r2SCAN on r2SCAN+rVV10 geometries gives a C atom (in CHNO; bonded to O and N, and to O of the surface) of reacted HNCO (turned into CH2NO2 (with OH from the slab, on Si)) on α-cristobalite SiO2(101) with 4.9 single silanols per nm² (coverage 0.61 per nm²) (remark: other products may be lower) a Q_Bader of C (ground state) of 2.13 e, a net Bader charge of the core-ionized carbon atom, core-hole charge included of 0.76 e and a Bader electrons gained by the adsorbate upon core-hole creation (overestimates the charge transfer) of 0.80.
r2SCAN on r2SCAN+rVV10 geometries predicts that a C atom (in CH3O; bonded to 3 H and O) of reacted SiMe3(OMe) (split into C3H9Si (on O) and CH3O (on Mo)) on Mo(110), with half a layer of O in threefold hollows (2×1) (coverage 0.89 per nm²) (remark: other products may be lower) has a Q_Bader of C (ground state) of 0.44 e, a net Bader charge of the core-ionized carbon atom, core-hole charge included of -0.65 e and a Bader electrons gained by the adsorbate upon core-hole creation (overestimates the charge transfer) of 0.43.
r2SCAN on r2SCAN+rVV10 geometries gives a C atom (in CHO2; bonded to 2 O, and to Ru of the surface) of reacted HCOOH (split into CHO2 (on Ru) and H (on Ru)) on adsorbate-free Ru (0001) facet (coverage 0.99 per nm²) (remark: other products may be lower) a Q_Bader of C (ground state) of 1.29 e, a net Bader charge of the core-ionized carbon atom, core-hole charge included of 0.34 e and a Bader electrons gained by the adsorbate upon core-hole creation (overestimates the charge transfer) of 0.99.
r2SCAN on r2SCAN+rVV10 geometries predicts that a C atom (bonded to O and Mo; C-O 1.14 Å, C-Mo 2.11 Å; one of 2 alike) of intact adsorbed Mo(CO)6 on adsorbate-free Si(100) with buckled Si-Si dimers in a p(2×2) arrangement (coverage 0.85 per nm²) (remark: at best metastable, as a reacted form is lower) has a Q_Bader of C (ground state) of 0.96 e and a CLS_max − CLS_min for C 1s over like atoms (initial state) of 0.12 eV.
r2SCAN on r2SCAN+rVV10 geometries gives a C atom (in CH2O; bonded to 2 H and O, and to O of the surface) of reacted HCHO (turned into CH3O2 (with OH from the slab, on Al)) on amorphous Al2O3 with 7.2 OH per nm² (coverage 0.90 per nm²) (remark: one small patch, and a learned potential made the glass; the surface is metastable, as it has a lower form; other products may be lower) a Q_Bader of C (ground state) of 1.10 e, a net Bader charge of the core-ionized carbon atom, core-hole charge included of -0.03 e and a Bader electrons gained by the adsorbate upon core-hole creation (overestimates the charge transfer) of 0.59.
r2SCAN on r2SCAN+rVV10 geometries gives a C atom (in C6H6N; bonded to H and 2 C; one of 5 alike) of the adsorbed product of the step OH* + aniline → NHPh* + H2O on hydroxylated monoclinic HfO2(-111) surface (2.3 terminal OH/nm², 2.3 bridging OH/nm²) (coverage 0.76 per nm²) (remark: the product may have lower forms) a Q_Bader of C (ground state) of -0.11 e, a net Bader charge of the core-ionized carbon atom, core-hole charge included of -1.25 e, a Bader electrons gained by the adsorbate upon core-hole creation (overestimates the charge transfer) of 0.17 and a CLS_max − CLS_min for C 1s over like atoms (initial state) of 0.40 eV.